Calculated properties

* gas-phase ligand exchange Hf(N(CH3)2)3Cp + SiH2Cl2 → Hf(N(CH3)2)2CpCl + SiH2ClN(CH3)2: r2SCAN-D4//ωB97X-D3(BJ) (remark: not checked against measurements) H(products) − H(reactants) at 298 K -93.8 kJ/mol
* zinc blende CdTe (F-43m, cubic), interstitial K atom: DFT-HSE06 (remark: a lower state may be missing; this method missed its lab check) maximum stable charge state, q_max 1 e, lowest stable net charge 0.00 e
* amorphous SiO2 with 4.1 OH per nm², band of the rock of CH3 bonded to N (the lower in wavenumber of 2 such; 3 modes per cell) at the reacting site after the step O-H* + Hf(NEtMe)4 → O-Hf(NEtMe)3* + HNEtMe, 1.5 nm² cell: r2SCAN+rVV10 (remark: such values missed their lab check in r2SCAN+rVV10; one small patch, and a learned potential made the glass; the product may have lower forms) intensity-weighted average harmonic wavenumber 1111 cm⁻¹, ω_harm (D in place of H) 862 cm⁻¹
* amorphous ternary oxide containing gallium and zinc in a mole ratio of 5 to 1, Ga atom (bonded to 4 O; 3.79 Å from the defect) at interstitial H (charge +1; as a hydroxyl; nearest metals Ga at 2.4 Å, Ga at 2.5 Å, Ga at 2.9 Å, Ga at 3.1 Å and Zn at 3.3 Å): HSE06 on r2SCAN geometries (remark: such values missed their lab check; a learned potential made the glass) NQCC C_Q for Ga-71 32.7 MHz
* a Ge dangling bond (backed by two Ge and one Si) near the interface of SiO2 on relaxed Si0.25Ge0.75(001), 0.5 Å into the Si0.25Ge0.75 from interface 2, total charge 0, reaction: Ge-H + H2O → Ge-OH + H2: HISS + transition-state theory with a kT/h prefactor (remark: one path at one site in one model; the products have a lower arrangement; not checked against measurements) log10(k_rev/s⁻¹) with zero-point energy correction at 125 °C 0.2, log10(k_rev/s⁻¹) with zero-point energy correction at 400 °C 5.6
* the reaction CH3CH(CH3)OH* → CH3CH(CH2)OH* + H* on Ir(111) precovered with 7.8 Cl per nm², 1.03 nm² cell: RPBE//rev-vdW-DF2 (remark: the layer rearranges into a higher form than its reference, and a lower one may exist; the search may have missed a lower arrangement of the layer; the reactant is unbound in this method, so this means little) activation energy from the adsorbed reactant 1.44 eV
* hydroxylated monoclinic HfO2(-111), with 2.3 terminal OH and 2.3 bridging OH per nm², C atom (in C5HF6O2; bonded to O and 2 C; one of 2 alike) of reacted hexafluoroacetylacetone (enol) (split into C5HF6O2 (on Hf) and H (on O)), coverage 0.76 per nm²: PBEsol ΔSCF on r2SCAN+rVV10 geometries (remark: not checked against measurements; other products may be lower; less sure, as electrons probably drifted into a level that the hole pulls down) core-level C 1s binding-energy shift (relative to C bonded to O and 2 C in gaseous Hhfac, a mean over 2 such atoms) -1.65 eV
* polar orthorhombic (Pca21) ZrO2 with Ce on 12.5% of the cation sites, (001) film at +2% biaxial strain, one quasi-random Zr28Ce4O64 cell, uniform polarization reversal with oxygen crossing the cation planes, through Pbcm: DFT-r2SCAN (remark: not checked against measurements) polarization switching barrier 156.9 meV per formula unit, energy of the switched state referenced to the as-built state, dopants staying on the same sites -0.2 meV per formula unit, half the switched polarization along c 76.0 μC/cm2